According to DFT-r2SCAN, a film with its surfaces parallel to the (110) planes of CrAl (~11 Å thick, outermost Al replaced by Ga) (remark: doubtful) has an electron work function of 4.4 eV.

At the HSEsol level, the (110) face of Ti3Sn (Cmcm) (5.0 Å slab) shows an electron work function of 4.4 eV.

According to DFT (LDA), a (0001) film of Li (about 15 Å thick, with Ag for the outermost Li) has an electron work function of 4.4 eV.

According to vdW-DF2, the (110) face of Ti3Ru2 (P4/mmm) (8.6 Å slab) has an electron work function of 4.6 eV.

According to DFT-HSE06, the (100) face of Sc5As4S (I4/m) (8.5 Å slab) has an electron work function of 3.7 eV.

According to DFT-HSE06, the (001) face of CoGa2Al6 (Immm) (18.7 Å slab) has an electron work function of 4.5 eV.

According to DFT-HSE06, the (101) surface of PdAuIn4 (P4/mmm) (3.7 Å film) (remark: doubtful) has an electron work function of 4.0 eV.

According to DFT-PBEsol, the (110) face of Hf5CoZn4 (P4/mmm) (6.8 Å slab) has an electron work function of 4.3 eV.

At the DFT-HSE06 level, a film with its surfaces parallel to the (010) planes of HfZr3Nb (thickness: approx. 14 Å, indexing: ordered cell, substitution: Ta for outermost Zr) shows an electron work function of 4.1 eV.

According to HISS, the (11-20) face of Cu3Al (P3m1) (4.0 Å slab) has an electron work function of 4.6 eV.

According to r²SCAN+rVV10, the (11-20) surface of CaYSeS (R3m) (4.0 Å film) has an electron work function of 2.5 eV.

According to GAM, the (100) surface of Co2PtPd (P4/nmm) (8.0 Å film) has an electron work function of 4.8 eV.

At the DFT-r2SCAN level, a film with its surfaces parallel to the (001) planes of Ba2Sr2Zn (roughly 13 angstroms thick, using the ordered phase's crystallographic axes) shows an electron work function of 2.8 eV.

At the TM level, the (110) face of SnSeTe (C2/m) (7.6 Å slab) shows an electron work function of 4.8 eV.

According to HISS, the (110) face of CoAg3Zn4 (P4/mmm) (10.1 Å slab) has an electron work function of 4.4 eV.

According to WC, the (001) face of MgInBi (Pnma) (12.8 Å slab) (remark: doubtful) has an electron work function of 3.9 eV.

At the r²SCAN+D3(BJ) level, the (100) surface of Ti2Ag (I4/mmm) (4.4 Å film) shows an electron work function of 3.7 eV.

At the DFT-HSE06 level, the (001) face of PtAg2 (P2/m) (12.3 Å slab) shows an electron work function of 4.5 eV.

According to DFT-HSE06, the (101) surface of FeRh5Ga4 (P4/mmm) (11.7 Å film) (remark: doubtful) has an electron work function of 3.9 eV.

At the DFT-r2SCAN level, the (110) surface of Ir2Sn3 (C2/c) (10.3 Å film) shows an electron work function of 4.5 eV.

At the DFT-r2SCAN level, the (110) face of CoPtCuAl5 (P4mm) (4.0 Å slab) shows an electron work function of 4.5 eV.

According to PBEsol+SOC, the (111) face of Pu3Ga (Pm-3m) (5.1 Å slab) (remark: not the ground state) has an electron work function of 3.3 eV.

According to DFT-PBEsol, a film with its surfaces parallel to the (010) planes of Ti2GaGe3 (roughly 11 angstroms thick, using the ordered phase's crystallographic axes) has an electron work function of 4.5 eV.

According to DFT (LDA), the (100) face of CrIr2Rh (I4/mmm) (5.7 Å slab) has an electron work function of 5.0 eV.